Computed values

[PET-OMAD-S (machine-learned potential)] Mg₂TaN₃ (#15): polycrystalline shear modulus in the Voigt-Reuss-Hill approximation = 71.43 GPa, isotropic Young's modulus in the Voigt–Reuss–Hill (VRH) scheme = 185.1 GPa, Voigt-Reuss-Hill Poisson ratio ν_VRH = 0.296, speed of sound (longitudinal, polycrystalline) = 6.327 km s⁻¹, S-wave velocity of the polycrystalline material = 3.408 km s⁻¹, Debye temperature from elastic constants = 491.8 K
[r2SCAN+D3(BJ)-ATM] Cd₂GeSe₄ (#121), +1.6% biaxial strain parallel to (001): average high-frequency dielectric constant = 6.103, n∞ (orientational average) = 2.470